When GdPtBi [F-43m] is calculated with r2SCAN+rVV10, the modulus of rigidity (G) is 45.5 GPa, the Young's modulus is 118 GPa, the ν is 0.30, the D_calc is 12.3 g/cm3, the bulk modulus (K) is 99.2 GPa and the universal anisotropy is 0.02. When Be2Rh2Li [P4/mbm, #127] is calculated with DFT (r2SCAN), the Rh-4d N(EF) per eV per Rh atom is 0.48. When MnHfAs2 [P-3m1, #164] is calculated with DFT (r2SCAN), the CIELAB lightness L* is 74, the a* value is 2, the CIELAB b* (+ yellow, − blue) is 6 and the CIELAB chroma C* is 7. We ran r2SCAN+rVV10 on BaSeF [C2/m, #12] and found that its stiffness matrix element C44 is 22.6 GPa, its stiffness matrix element C55 is 32.4 GPa, its stiffness matrix element C66 is 25.2 GPa, its stiffness matrix element C15 is -0.1 GPa, its stiffness matrix element C25 is -3.5 GPa and its stiffness matrix element C35 is -0.4 GPa. We ran DFT (r2SCAN) on AlZr6O [R-3, #148] and found that its interband contribution to ε2 at 0.5 eV is 64, its interband contribution to ε2 at 0.75 eV is 44, its interband contribution to ε2 at 1 eV is 41, its interband contribution to ε2 at 1.25 eV is 33, its interband contribution to ε2 at 1.5 eV is 30 and its interband contribution to ε2 at 2 eV is 22. We ran r2SCAN+rVV10 on ZnNa2GeSe4 [I-4, #82] and found that its electron effective mass m* is 0.29 m_0. When Bi4Sr12PN3 [Im-3m, #229] is calculated with r2SCAN+rVV10, the cell volume per atom is 30.2 A^3/atom. We ran DFT (r2SCAN) on Co4Al11 [P-1] and found that its stiffness matrix element C45 is 0.5 GPa, its stiffness matrix element C46 is -7.7 GPa and its stiffness matrix element C56 is -6.2 GPa. When HfYbP2 [R-3m, #166] is calculated with DFT (r2SCAN), the NN Hf–P separation is 2.64 angstrom and the NN Yb–P separation is 2.77 angstrom. We ran DFT (r2SCAN) on RuCa2N2 [C2/m, #12] and found that its NN Ru–N separation is 1.92 angstrom and its NN Ca–N separation is 2.36 angstrom. When Zr4C2SbP [P-6m2, #187] is calculated with DFT (r2SCAN), the real permittivity ε′ at 633 nm is -2.5 and the absorptive part ε2 of the complex permittivity for 633 nm light is 17. When In4Ni4Y3 [Immm, #71] is calculated with DFT (r2SCAN), the spectral width of the hyperbolic regime is 0.00 eV and the mean interband ε″ (800–2500 nm) is 40. We ran DFT (r2SCAN) on CmVS3 [Pnma] and found that its Cm magnetic moment is 6.73 μ_B and its magnetic moment at the V site is -1.64 μ_B. We ran DFT (r2SCAN) on C22H12Cl2 [P21/c] and found that its r2SCAN band gap without spin-orbit coupling is 0.66 eV. When PuLi2Cs2O6 [R-3m, #166] is calculated with DFT (r2SCAN), the mean Bader atomic volume of cesium is 33.1 Å3, the mean Bader atomic volume of lithium is 3.5 Å3, the mean Bader atomic volume of plutonium is 12.3 Å3 and the mean Bader atomic volume of oxygen is 17.3 Å3. We ran DFT (r2SCAN) on Fe2ZrSc [P4/mmm, #123] and found that its ΔHf is 0.04 eV/atom. When IrPtTe4 [P2/m, #10] is calculated with r2SCAN+rVV10, the mean interband ε″ (800–2500 nm) is 24. When AuCaF4 [I4/mcm, #140] is calculated with DFT (r2SCAN), the cell volume per atom is 14.1 A^3/atom. We ran DFT (r2SCAN) on Ni6CrMg [P4/mmm, #123] and found that its Cr 3d electron count per atom (filled states) is 5.1, its EF-referenced center of mass of the occupied Cr 3d partial DOS is -2.64 eV, its Ni 3d electron count per atom (filled states) is 8.9 and its EF-referenced center of mass of the occupied Ni 3d partial DOS is -2.08 eV. We ran DFT (r2SCAN) on HfZr2TiN [P4/mmm] and found that its magnetization M is 0.00 μB/atom. When Al7Pt4Sc3 [C2/m, #12] is calculated with DFT (r2SCAN), the theoretical Eg^SOC is 0.00 eV. We ran DFT (r2SCAN) on In2CaN2 [R-3m, #166] and found that its bulk modulus is 104 GPa. We ran DFT (r2SCAN) on In7Te [Fm-3m, #225] and found that its volume-normalized absorption cross section of a small nanosphere in water (400–700 nm) is 8.1 μm²/μm³ and its volume-normalized absorption cross section of a small nanosphere in water (700–1350 nm) is 2.3 μm²/μm³. When CaPdCd2 [Pnma] is calculated with DFT (r2SCAN), the ΔHf is -0.53 eV/atom.